CaYO2(O2) [Cm] by r2SCAN meta-GGA → density ρ 3.84 g/cm3, energy above the convex hull of competing phases 104 meV atom⁻¹, atomization energy per atom 5.52 eV per atom
Cu7Ag [P4/mmm] by r2SCAN meta-GGA → formation energy from the elements 0.1 eV per atom
Ir4Si5 [P21/m], wavelength: 633, thickness: 10 by r2SCAN meta-GGA → b* -1, chroma √(a*² + b*²) 2, solar absorption efficiency of a flat surface 59 %, visible light transmittance of a film 10 nm thick 33 %, width of the photon-energy interval showing hyperbolic behaviour 0.21 eV, reflectance difference between polarizations at 633 nm 10 points
Ca3Al [Pnma] by G₀W₀@r2SCAN → inelastic lifetime τ of 2 eV electrons in the G0W0 approximation 3.3 fs, inelastic mean free path of electrons at 2 eV from one-shot GW 0.6 nm, inelastic mean free path of electrons at 5 eV from one-shot GW 0.1 nm, inelastic lifetime τ of 2 eV holes in the G0W0 approximation 1.9 fs, G0W0 hole inelastic mean free path at 2 eV 0.6 nm
skutterudite Ge3Ir2S3 by evGW0 from r2SCAN → Eg^dir (evGW₀) 1.91 eV
Nb5N4 [I4/m] by r2SCAN with the coupling to phonons → Sommerfeld coefficient γ (r2SCAN, SOC-corrected where applicable) 26.20 mJ/(mol K²)
ThHf2Fe9 [R-3m] by r2SCAN meta-GGA → K0 144 GPa
MoP2 [Cmc21] by r2SCAN+rVV10 → a-axis plasma frequency 2.06 eV, ωp,b 1.83 eV, unscreened plasma frequency along c 2.40 eV, intraband plasma frequency maximised over crystal directions 2.40 eV
Tl2PtF6 [P-3m1] by r2SCAN meta-GGA → formation energy from the elements -1.9 eV per atom
NaHg2O2I [P6222] by r2SCAN+rVV10 → net spin moment 0.0 μ_B/atom
β-Na2S2 by HSE06 hybrid DFT → calculated Eg (direct) 2.35 eV
Li2WS4 [P-42m] by a model fitted to full electron-phonon transport (PBEsol, on bands fitted to HSE06's, with spin-orbit coupling) → n-type PF_max (averaged over directions, model fitted to full electron-phonon matrix elements) 5.3 μW/(cm K²)
PaCF [C2/m] by rev-vdW-DF2 (remark: the magnetic order is undecided) → largest atomic magnetic moment 0.11 μB, μ0M 0.04 T, Fermi-level spin polarization magnitude 25 %
ordered K0.75Li0.25Au2 [R3m] by r2SCAN meta-GGA → K0 71 GPa
Cs2HgAsI6 [Fm-3m], (221) surface plane by r2SCAN+rVV10 → surface energy γ 0.2 J/m2
Cd3Te2S [Cc], (010) surface plane by r2SCAN+rVV10 → surface energy γ 0.4 J/m2
CuZn2AlTe4 [I-42m] by r2SCANh → atomic volume 28 Å³ per atom
Cs2In2(Te4O10)(TeO3)2 [P-1] by r2SCAN meta-GGA → formation energy from the elements -1.4 eV per atom
Ba2Ir3O8 [C2/m], gap: own, wavelength: 365, period: 100, width: 30, height: 150 by Meep, on r2SCAN with the gap of VASP's r2SCAN → polarization extinction ratio (PER) of the wire grid at 365 nm 7.1 dB, 365 nm transmittance as a wire-grid polarizer 81 %
Ni2V2O7 [P21/c] by r2SCAN meta-GGA → largest atomic magnetic moment 1.61 μB, μ0M 0.00 T, ferromagnetic stabilization energy relative to the lowest competing magnetic order -6 meV per magnetic atom
ordered Cd0.25Zn0.75Se [P-43m] by a fit to the RPA's screening (on r2SCAN's bands) → range-separation parameter of the model dielectric function 1.21 Å⁻¹
A15 V3As [Pm-3n] by r2SCAN, from the optical spectrum → ωp,intra 2.40 eV
Ca3Rh4Ge4 [I-43m] by r2SCAN meta-GGA → shear modulus 41 GPa, elastic modulus 109 GPa
CaCu4P2 [P42/mnm] by r2SCAN meta-GGA → net spin moment 0.0 μ_B/atom